Relaxed structures from a DFT study of an ordered monolayer of the phosphonic acid C4H11O3P (R-PO(OH)2 → RPO3* + H2, R = butyl) on bare Ag(111)

They can include metastable forms, forms that only their symmetry keeps from distorting, and reference structures, such as a clean host or a free molecule. Many lattices were held, and may come from another functional. Learned potentials proposed many of the starting structures, and made any amorphous part.

A slab (12 Ag, 4 C, 9 H, 3 O and 1 P atoms), relaxed in rev-vdW-DF2 with the first 6 atoms held:
29
Lattice="-4.3238 2.4964 0 0 -4.9927 0 0 0 36" pbc="T T F"
Ag 0 -3.328 1
Ag -1.441 -0.832 1
Ag -2.882 1.664 1
Ag -2.883 -1.664 3.354
Ag 0 -1.664 3.354
Ag -1.441 0.832 3.354
Ag -1.518 -2.46 5.709
Ag -0.005 -0.086 5.746
Ag -2.81 0.043 5.753
Ag -0.075 -3.302 7.776
Ag -1.464 -0.783 8.338
Ag -2.907 1.617 8.387
O -3.295 -1.486 9.716
O -0.212 -1.789 9.989
O -1.483 -4.019 10.19
P -0.162 -3.269 10.457
H -3.068 -2.705 12.143
C -4.049 -0.778 12.209
H -3.142 -0.149 12.255
H -0.523 -2.746 12.76
C -3.78 -2.166 12.795
H -0.388 -0.265 12.787
C -3.224 -2.067 14.22
H -2.306 -1.451 14.202
H -2.187 1.005 14.248
H -3.942 -1.518 14.857
H -3.826 0.95 14.929
C -2.918 1.57 14.851
H -2.5 -3.31 15.864

A slab (12 Ag, 4 C, 9 H, 3 O and 1 P atoms), relaxed in rev-vdW-DF2 with the first 6 atoms held:
29
Lattice="-4.3238 2.4964 0 0 -4.9927 0 0 0 36" pbc="T T F"
Ag 0 -3.328 1
Ag -1.441 -0.832 1
Ag -2.882 1.664 1
Ag -2.883 -1.664 3.354
Ag 0 -1.664 3.354
Ag -1.441 0.832 3.354
Ag -1.517 -2.459 5.706
Ag -0.005 -0.086 5.746
Ag -2.81 0.044 5.753
Ag -0.078 -3.304 7.774
Ag -1.465 -0.782 8.342
Ag -2.907 1.614 8.384
O -3.302 -1.498 9.714
O -0.217 -1.8 9.983
O -1.49 -4.028 10.199
P -0.166 -3.279 10.457
H -3.076 -2.71 12.153
C -4.05 -0.78 12.207
H -3.138 -0.157 12.25
H -0.521 -2.741 12.756
C -3.79 -2.167 12.799
H -0.4 -0.263 12.784
C -3.247 -2.072 14.228
H -2.321 -1.465 14.219
H -2.224 0.994 14.266
H -3.965 -1.515 14.859
H -3.875 0.95 14.918
C -2.96 1.561 14.859
H -2.56 -3.328 15.881

A slab (12 Ag, 4 C, 9 H, 3 O and 1 P atoms), relaxed in rev-vdW-DF2 with the first 6 atoms held:
29
Lattice="-4.3238 2.4964 0 0 -4.9927 0 0 0 36" pbc="T T F"
Ag 0 -3.328 1
Ag -1.441 -0.832 1
Ag -2.882 1.664 1
Ag -2.883 -1.664 3.354
Ag 0 -1.664 3.354
Ag -1.441 0.832 3.354
Ag -1.459 -2.461 5.706
Ag -0.02 -0.035 5.719
Ag -2.845 0.001 5.778
Ag -0.13 -3.327 7.916
Ag -2.929 -3.254 8.033
Ag -1.35 -0.882 8.501
O -3.412 -1.352 9.772
O -2.163 0.836 9.922
O -0.366 -1.699 10.409
P -3.37 0.035 10.522
H -4.156 -2.173 12.248
H -1.987 -0.843 12.2
C -2.98 -0.36 12.24
H -2.875 0.592 12.789
H -0.674 -3.27 12.92
C -4.017 -1.283 12.888
H -2.616 -2.209 14.248
C -3.601 -1.708 14.299
H -0.444 -1.053 14.367
H -3.452 -0.809 14.926
C -0.293 -0.138 14.963
H -1.274 0.355 15.061
H -4.291 2.055 15.971

A slab (28 Ag, 8 C, 18 H, 6 O and 2 P atoms), relaxed in rev-vdW-DF2 with the first 14 atoms held:
62
Lattice="-10.089 -2.4964 0 0 -4.9927 0 0 0 36" pbc="T T F"
Ag -7.206 -5.825 1
Ag -4.324 -5.825 1
Ag -8.648 -3.328 1
Ag -5.765 -3.328 1
Ag -2.882 -3.328 1
Ag 0 -3.328 1
Ag -1.441 -0.832 1
Ag -8.648 -6.657 3.354
Ag -7.206 -4.161 3.354
Ag -4.324 -4.161 3.354
Ag -1.441 -4.161 3.354
Ag -5.765 -1.664 3.354
Ag -2.883 -1.664 3.354
Ag 0 -1.664 3.354
Ag -8.634 -5.005 5.708
Ag -5.821 -5.009 5.74
Ag -2.871 -5.007 5.717
Ag -4.351 -2.52 5.708
Ag -1.477 -2.474 5.692
Ag -0.047 -0.036 5.738
Ag -7.242 -2.498 5.764
Ag -4.288 -5.746 7.936
Ag -0.004 -3.255 7.884
Ag -2.793 -3.321 8.013
Ag -8.662 -3.335 8.056
Ag -5.852 -3.331 8.06
Ag -7.258 -5.822 8.296
Ag -1.527 -0.872 8.608
O -4.265 -3.475 9.694
O -5.508 -6.266 9.832
O -0.955 -3.64 9.882
O -9.684 -3.278 10.028
O -8.473 -6.013 10.178
O -2.989 -1.325 10.321
P -4.314 -2.084 10.437
P -9.763 -6.782 10.516
H -5.84 -4.253 11.635
H -6.836 -2.807 11.829
C -4.717 -2.473 12.153
C -9.996 -6.797 12.307
C -5.972 -3.349 12.258
H -1.08 -1.134 12.349
H -2.044 -4.66 12.363
H -10.074 -5.741 12.62
H -3.835 -2.992 12.572
H -9.065 -7.196 12.744
H -4.833 -1.521 12.699
C -1.121 -5.107 12.775
H -7.263 -5.628 13.155
H -8.372 -4.267 13.367
C -6.277 -3.766 13.698
C -7.457 -4.733 13.769
H -5.379 -4.243 14.135
C -1.193 -5.179 14.301
H -6.477 -2.871 14.316
H -2.394 -2.003 14.411
H -3.344 -5.495 14.469
H -1.216 -4.153 14.716
H -0.264 -0.648 14.686
H -7.665 -5.058 14.801
C -2.403 -0.971 14.802
H -2.426 -1.027 15.901

A slab (28 Ag, 8 C, 18 H, 6 O and 2 P atoms), relaxed in rev-vdW-DF2 with the first 14 atoms held:
62
Lattice="-10.089 -2.4964 0 0 -4.9927 0 0 0 36" pbc="T T F"
Ag -7.206 -5.825 1
Ag -4.324 -5.825 1
Ag -8.648 -3.328 1
Ag -5.765 -3.328 1
Ag -2.882 -3.328 1
Ag 0 -3.328 1
Ag -1.441 -0.832 1
Ag -8.648 -6.657 3.354
Ag -7.206 -4.161 3.354
Ag -4.324 -4.161 3.354
Ag -1.441 -4.161 3.354
Ag -5.765 -1.664 3.354
Ag -2.883 -1.664 3.354
Ag 0 -1.664 3.354
Ag -8.637 -5.009 5.712
Ag -2.876 -5.013 5.713
Ag -4.352 -2.517 5.705
Ag -1.466 -2.471 5.693
Ag -0.05 -0.027 5.738
Ag -5.824 -5.011 5.752
Ag -7.24 -2.498 5.757
Ag -0.003 -3.26 7.908
Ag -4.28 -5.753 7.951
Ag -8.657 -3.343 8.029
Ag -2.785 -3.319 7.981
Ag -5.849 -3.34 8.06
Ag -7.256 -5.829 8.31
Ag -1.525 -0.881 8.639
O -4.218 -3.594 9.681
O -5.477 -1.41 9.816
O -0.896 -3.761 9.897
O -9.624 -3.393 10.026
O -8.414 -6.128 10.207
O -2.961 -1.439 10.332
P -4.28 -2.208 10.432
P -9.701 -6.902 10.53
H -5.792 -4.398 11.641
H -6.799 -2.956 11.803
C -4.688 -2.603 12.145
C -5.936 -3.486 12.249
C -9.94 -6.934 12.321
H -1.987 -4.806 12.357
H -1.017 -1.276 12.371
H -10.018 -5.881 12.642
H -3.803 -3.113 12.567
H -4.813 -1.651 12.691
C -1.067 -5.244 12.783
H -9.01 -2.344 12.757
H -7.216 -5.764 13.177
H -8.338 -4.407 13.329
C -6.254 -3.883 13.692
C -7.429 -4.856 13.763
H -5.359 -4.348 14.147
H -6.466 -2.979 14.293
C -1.155 -0.304 14.31
H -2.357 -2.12 14.432
H -3.307 -5.612 14.452
H -1.183 -4.266 14.711
H -0.23 -0.759 14.712
H -7.657 -5.157 14.798
C -2.372 -1.083 14.807
H -2.412 -1.121 15.906

A slab (28 Ag, 8 C, 18 H, 6 O and 2 P atoms), relaxed in rev-vdW-DF2 with the first 14 atoms held:
62
Lattice="-10.089 -2.4964 0 0 -4.9927 0 0 0 36" pbc="T T F"
Ag -7.206 -5.825 1
Ag -4.324 -5.825 1
Ag -8.648 -3.328 1
Ag -5.765 -3.328 1
Ag -2.882 -3.328 1
Ag 0 -3.328 1
Ag -1.441 -0.832 1
Ag -8.648 -6.657 3.354
Ag -7.206 -4.161 3.354
Ag -4.324 -4.161 3.354
Ag -1.441 -4.161 3.354
Ag -5.765 -1.664 3.354
Ag -2.883 -1.664 3.354
Ag 0 -1.664 3.354
Ag -8.637 -5.009 5.71
Ag -5.825 -5.012 5.747
Ag -2.876 -5.013 5.712
Ag -4.355 -2.522 5.709
Ag -1.473 -2.475 5.691
Ag -0.05 -0.035 5.739
Ag -7.242 -2.5 5.766
Ag -4.281 -5.755 7.943
Ag -0.004 -3.262 7.893
Ag -8.664 -3.344 8.046
Ag -2.787 -3.325 7.992
Ag -5.854 -3.346 8.069
Ag -7.262 -5.831 8.309
Ag -1.528 -0.888 8.636
O -4.226 -3.564 9.691
O -5.482 -1.375 9.809
O -0.916 -3.721 9.881
O -9.645 -3.354 10.04
O -8.436 -6.088 10.205
O -2.97 -1.406 10.34
P -4.289 -2.174 10.435
P -9.727 -6.858 10.528
H -5.817 -4.358 11.635
H -6.824 -2.912 11.765
C -4.719 -2.559 12.145
C -5.972 -3.441 12.232
C -9.984 -6.868 12.317
H -2.025 -4.772 12.317
H -1.033 -1.226 12.386
H -10.08 -5.811 12.619
H -3.842 -3.067 12.586
H -4.855 -1.603 12.681
C -1.107 -5.186 12.773
H -9.054 -2.258 12.772
H -7.285 -5.704 13.171
H -8.397 -4.334 13.266
C -7.504 -4.781 13.733
C -6.318 -3.822 13.673
H -5.434 -4.29 14.148
C -1.231 -5.204 14.299
H -6.53 -2.908 14.261
H -3.383 -5.545 14.383
H -2.413 -2.041 14.44
H -1.28 -4.164 14.674
H -0.311 -0.649 14.733
H -7.762 -5.057 14.769
C -2.453 -0.992 14.782
H -2.528 -0.997 15.881

A slab (16 Ag, 4 C, 9 H, 3 O and 1 P atoms), relaxed in rev-vdW-DF2 with the first 8 atoms held:
33
Lattice="2.8826 4.9927 0 -2.8826 4.9927 0 0 0 36" pbc="T T F"
Ag 0 1.664 1
Ag -1.441 4.161 1
Ag 1.441 4.161 1
Ag 0 6.657 1
Ag 0 3.329 3.354
Ag -1.441 5.825 3.354
Ag 1.441 5.825 3.354
Ag 0 8.321 3.354
Ag -1.451 2.52 5.728
Ag 1.437 2.499 5.68
Ag -2.856 4.993 5.742
Ag -0.011 4.971 5.725
Ag 0.016 1.69 7.993
Ag 1.444 4.134 7.987
Ag -0.032 6.676 7.955
Ag -1.465 4.148 8.754
O -0.043 5.7 9.974
O -0.781 2.137 10.066
O 2.258 4.56 10.083
P 1.422 5.801 10.521
H -1.864 4.543 12.263
C 1.241 5.838 12.317
H 0.568 6.693 12.5
H 0.682 4.924 12.584
H 0.247 1.809 12.795
C -0.367 0.965 13.158
C -2.403 4.682 13.217
H -0.194 8.802 13.317
H -0.677 1.226 14.188
H -0.76 3.832 14.398
C -1.429 4.707 14.397
H -0.8 5.612 14.376
H -1.978 4.712 15.354

A slab (16 Ag, 4 C, 9 H, 3 O and 1 P atoms), relaxed in rev-vdW-DF2 with the first 8 atoms held:
33
Lattice="2.8826 4.9927 0 -2.8826 4.9927 0 0 0 36" pbc="T T F"
Ag 0 1.664 1
Ag -1.441 4.161 1
Ag 1.441 4.161 1
Ag 0 6.657 1
Ag 0 3.329 3.354
Ag -1.441 5.825 3.354
Ag 1.441 5.825 3.354
Ag 0 8.321 3.354
Ag -1.434 2.521 5.733
Ag -2.868 4.975 5.732
Ag -0.025 4.99 5.742
Ag -1.438 7.492 5.673
Ag -0.025 1.666 7.966
Ag 1.456 4.194 7.985
Ag 0.028 6.645 7.989
Ag -1.423 4.146 8.808
O -2.051 6.155 9.994
O 0.659 3.728 10.057
O 0.085 7.579 10.081
P -1.405 7.477 10.524
C -1.474 7.406 12.327
H -0.458 1.316 12.38
H -0.649 3.064 12.546
H -0.815 6.575 12.633
H 1.854 3.348 12.711
C -0.016 2.211 12.856
C -0.05 2.058 14.378
H 0.956 5.943 14.475
H 0.591 1.205 14.671
H 0.77 7.7 14.673
H 0.4 2.954 14.848
C 1.418 6.842 14.918
H 1.414 6.718 16.012

A slab (16 Ag, 4 C, 9 H, 3 O and 1 P atoms), relaxed in rev-vdW-DF2 with the first 8 atoms held:
33
Lattice="2.8826 4.9927 0 -2.8826 4.9927 0 0 0 36" pbc="T T F"
Ag 0 1.664 1
Ag -1.441 4.161 1
Ag 1.441 4.161 1
Ag 0 6.657 1
Ag 0 3.329 3.354
Ag -1.441 5.825 3.354
Ag 1.441 5.825 3.354
Ag 0 8.321 3.354
Ag -1.426 2.52 5.725
Ag 1.44 2.502 5.681
Ag -2.866 4.974 5.739
Ag -0.022 4.993 5.729
Ag 0.028 1.684 7.988
Ag 1.435 4.141 7.99
Ag -0.027 6.683 7.96
Ag -1.43 4.194 8.775
O 0.819 7.182 9.983
O 0.079 0.766 10.088
O 0.654 4.617 10.063
P 1.469 5.865 10.525
H 1.486 3.049 12.135
C 1.383 6.007 12.322
H -1.036 1.99 12.547
H 0.309 6.095 12.557
H -2.685 4.754 12.847
C 1.29 3.549 13.1
H 0.2 3.741 13.127
C 2.026 4.892 13.152
H 2.048 5.239 14.203
H -1.639 6.636 14.185
H -0.108 7.53 14.342
C -1.203 7.643 14.274
H 1.336 3.083 15.229
